DFT results

r²SCAN+rVV10 gives polar orthorhombic (Pca21) HfO₂ with Sc on 12.5% of the cation sites and W on 6.25% of the cation sites (stress-free, one Hf₂₆Sc₄W₂O₆₄ SQS, homogeneous ferroelectric reversal along the tetragonal-mediated path) (remark: this method missed its lab check; the tetragonal structure is distorted; real films switch at far lower fields) an E_c,int from the path's maximum slope, forward direction of 14.7 MV/cm and a homogeneous-switching coercive field from the path's steepest slope, backward of 13.3 MV/cm.